Within hybrid DFT (HSE06), Ca and Si co-doped wurtzite AlN (4.17% and 4.17% of cation sites, respectively) (stress-free, one quasi-random Al44Ca2Si2N48 cell, single domain) (remark: not checked against measurements) is found to have a piezoelectric stress coefficient e<sub>33</sub> of 1.50 C/m², a piezoelectric stress coefficient e<sub>31</sub> of -0.58 C/m², a piezoelectric stress coefficient e<sub>15</sub> of -0.34 C/m² and an effective piezoelectric stress coefficient e<sub>31</sub>,f of a clamped film of -1.05 C/m². A Si dangling bond (backed by two Si and one Ge, a model of the Pb1 centre) near the interface of SiO<sub>2</sub> on pseudomorphic Si<sub>0.75</sub>Ge<sub>0.25</sub>(001) with the in-plane lattice constant of Si (1.0 Å into the Si0.75Ge0.25 from interface 1, total charge 0, reaction: Si• + H2 → Si-H + H) was studied in LC-ωPBE + transition-state theory with a kT/h prefactor (remark: one path at one site in one model; the same calculation in HSE06 missed its lab check), where its log10(k<sub>forward</sub> [s⁻¹]), ZPE included, at 125 °C equals -0.5, its log10(k<sub>forward</sub> [s⁻¹]), ZPE included, at 400 °C equals 5.2, its log10 of the backward rate constant in s⁻¹, including ZPE correction, at 125 °C equals 10.3 and its log10 of the backward rate constant in s⁻¹, including ZPE correction, at 400 °C equals 11.6. Within scalar-relativistic r2SCAN, a pair of neutral C and Ti atoms in vacuum (lowest electronic state found) is found to have an energy of the second-lowest electron configuration found relative to the lowest at r = 0.6 Å of 0.05 eV, an energy of the second-lowest electron configuration found relative to the lowest at r = 0.7 Å of 0.45 eV, an energy of the second-lowest electron configuration found relative to the lowest at r = 0.8 Å of 0.77 eV, an energy of the second-lowest electron configuration found relative to the lowest at r = 0.9 Å of 0.27 eV, an energy of the second-lowest electron configuration found relative to the lowest at r = 1 Å of 0.28 eV and an energy of the second-lowest electron configuration found relative to the lowest at r = 1.1 Å of 0.71 eV. Within harmonic transition-state theory on RPBE//rev-vdW-DF2, the reaction CH3CH* → CH2CH* + H* on Si-terminated Mo3Si(110) is found to have a decadic logarithm of the forward rate coefficient in s⁻¹ at 200 °C of 6.5, a decadic logarithm of the forward rate coefficient in s⁻¹ at 300 °C of 7.6, a decadic logarithm of the forward rate coefficient in s⁻¹ at 400 °C of 8.3 and a log10(k<sub>rev</sub>/s⁻¹) at 300 °C, per site at unit coverages of 11.0. a rock-salt MgO supercell with 2 of its 16 Mg atoms replaced by Be (one quasi-random cell, (001) film clamped to the lattice of VN, space group P1, pseudocubic axes a ≤ b) was studied in PBEsol on r2SCAN+rVV10 geometries (remark: this method missed its lab check), where its ε<sub>∞</sub> along a equals 3.15, its high-frequency dielectric constant along b equals 3.17 and its high-frequency relative permittivity parallel to the c axis equals 3.19. Within ωB97M-V//PBE0-D3(BJ), gaseous IrCp(cod) (cod: 1,5-cyclooctadiene) is found to have an electronic ground-state spin multiplicity of 1. A surface O atom (bonded to 3 Hf; 0.5 Å below the surface's top heavy atom; one of 6 alike) of clean (-111) face of HfO<sub>2</sub> in the monoclinic phase was studied in r2SCAN on r2SCAN+rVV10 geometries, where its ground-state partial charge on O from Bader analysis equals -1.32 e, its Q<sub>Bader</sub> of O (final state, incl. core-hole charge) equals -0.79 e and its spread of initial-state O 1s binding-energy shifts over like sites (maximum minus minimum) equals 0.06 eV. The reaction Ga-O + H2O → Ga-OH + H-O of one molecule with one Ga-O bond in vitreous Ga<sub>2</sub>O<sub>3</sub> (at one 1.82 Å bond picked as typical, with the attacked Ga bonded to 4 O, and the leaving O to 3 Ga at angles of 119° and 133° to the bond) was studied in PBE0-D3(BJ) on r2SCAN+rVV10 geometries (remark: not checked against measurements; a learned potential made the glass; other bonds change too; the search is unsure in glasses with a metal), where its pre-reaction complex (PRC) formation energy from the free gas molecule and the empty glass host equals -0.73 eV. The etch step (*Si)SiHF2 + HCl(g) → *SiH + SiHClF2(g) (HCl breaking the last Si-Si back bond) on (111)-oriented silicon in which every top surface atom carries one H atom (1.15 nm² cell) was studied in rev-vdW-DF2//r2SCAN+rVV10 (remark: r2SCAN+rVV10 missed its lab check on barriers), where its activation energy from the adsorbed state equals 1.31 eV, its saddle-point energy relative to the separated-reactant asymptote equals 1.11 eV and its reverse barrier height measured from the adsorbed product state equals 2.04 eV. An N atom (bonded to 2 C and Sn; one of 2 alike) of intact adsorbed Sn(NMe2)4 on uncovered (111) face of rhodium (coverage 1.01 per nm²) was studied in r2SCAN on r2SCAN+rVV10 geometries (remark: partly dissociated, with a bond stretched by over 18%; at best metastable, as a reacted form is lower), where its ground-state partial charge on N from Bader analysis equals -1.27 e, its Q<sub>Bader</sub> of N (final state, incl. core-hole charge) equals -1.19 e and its core-hole-induced increase in the adsorbate's Bader electron count (overestimates CT) equals 0.70. Within HSE06-D3(BJ)//r2SCAN+rVV10, the ligand transfer F* + SiHCl(CH3)2 → Cl* + SiHF(CH3)2, which hands Cl to the added Hf atom (originally bonded to 6 F) on HfF4(100) with one added HfF4 unit (1.52 nm² cell) (remark: not checked against measurements) is found to have an E<sub>ads</sub> before reaction (negative = bound) of -0.79 eV, a ΔE<sub>rxn</sub> (separated reactants → separated products) of -0.13 eV, an energy of the adsorbed product state with respect to the separated reactants of -0.92 eV and a product desorption energy of 0.80 eV. the gas-phase dissociation As(SiH3)2⁻ → As(SiH3)⁻ + SiH3 was studied in ωB97M-V//ωB97X-D3(BJ) (remark: not checked against measurements), where its 0 K dissociation energy equals 3.28 eV. Within transition-state theory on HSE06-D3(BJ)//r2SCAN+rVV10, the etch step (*O)3Si(CH3) + HCl(g) → (*O)3SiCl + CH4(g) (HCl replacing CH3) on a-SiO<sub>2</sub> (4.1 Si-CH<sub>3</sub>/nm²) (at the Si that starts bonded to O at 1.61, O at 1.64, O at 1.66 and C at 1.84 Å, whose 1.84 Å bond breaks, 1.45 nm² cell) (remark: r2SCAN+rVV10 missed its lab check on barriers; may include the release of crowding strain; one patch of a glass that a learned potential made; one site of one small amorphous model) is found to have a log10 of the elementary-step rate per free surface site in s⁻¹ from the gas at p = 1 Torr and T = 25 °C of -29.1, a log10 of the elementary-step rate per free surface site in s⁻¹ from the gas at p = 1 Torr and T = 250 °C of -15.5, a log10 of the elementary-step rate per free surface site in s⁻¹ from the gas at p = 1 Torr and T = 600 °C of -8.2, a log₁₀ of the surface reaction rate constant k (s⁻¹) from the adsorbed state at 25 °C of -26.0, a log₁₀ of the surface reaction rate constant k (s⁻¹) from the adsorbed state at 250 °C of -9.8 and a log₁₀ of the surface reaction rate constant k (s⁻¹) from the adsorbed state at 600 °C of -1.2. A freestanding 0.44 nm thick membrane with (100) surface orientation, made of cubic RuSi (Pm-3m, #221) (3 atomic layers, both faces Si-terminated) was studied in DFT (r2SCAN) (remark: not checked against measurements), where its per-atom excess energy E<sub>exc</sub> vs. bulk (0 K, extra atoms vs. diamond Si) equals 0.729 eV atom⁻¹ and its 0 K surface excess energy per nominal area with a diamond-cubic silicon reservoir for off-stoichiometric atoms equals 2.06 J/m². Co on Ru's site at the I2 stacking fault on (0001) in Ru (P63/mmc) was studied in RPBE on r2SCAN geometries (remark: not checked against measurements; this method finds another magnetic state), where its ΔE<sub>seg</sub> (site adjacent to the fault plane, nearest position, negative = segregation favored) equals -0.076 eV. near-interfacial V_O defect with one N atom added, a-Al<sub>2</sub>O<sub>3</sub> on a-In<sub>3</sub>GaZn<sub>2</sub>O<sub>8</sub> (2.6 Å into the amorphous In3GaZn2O8 from interface 1) was studied in HISS (remark: one site in one model; shallow levels aren't counted; includes a wider rearrangement of the stack), where its stable defect charge at E<sub>F</sub> − E<sub>V</sub> = 0, with E<sub>V</sub> that of a-In<sub>3</sub>GaZn<sub>2</sub>O<sub>8</sub> equals 3 e and its stable charge state with the Fermi level at the conduction band minimum of a-In<sub>3</sub>GaZn<sub>2</sub>O<sub>8</sub> equals -1 e.